| compound | symmetry | system | method | remark | surface energy [J/m^2] |
|---|---|---|---|---|---|
| CaAuInGa | No. 12 | (100) surface, 10.4 Å film | r²SCAN | doubtful: it includes the strain energy of another functional's geometry | 0.8 |
| Sr3Cu4Al2 | No. 12 | (110) surface, 12.0 Å film | r²SCAN | - | 1.0 |
| Ti2Ni2Al | No. 127 | (100) surface, 13.4 Å film | GGA-PBEsol | - | 2.6 |
| CaPtAl | No. 57 | (010) surface, 15.1 Å film | BEEF-vdW | doubtful: it includes the strain energy of another functional's geometry | 1.2 |
| Ti2VSi2 | No. 127 | (100) surface, 12.9 Å film | r²SCAN | doubtful | 2.6 |
| CrNi2 | No. 139 | (001) surface, 16.0 Å film | MACE-MPA-0 (machine-learned potential) | - | 2.6 |
| BaPt4Si4 | I4/m | (100) surface, 12.7 Å film | r²SCAN+SOC | doubtful: it includes the strain energy of another functional's geometry | 1.3 |
| Ba2EuReO6 | No. 225 | (110) surface, 11.9 Å film | GGA-PBEsol | not the ground state | 1.0 |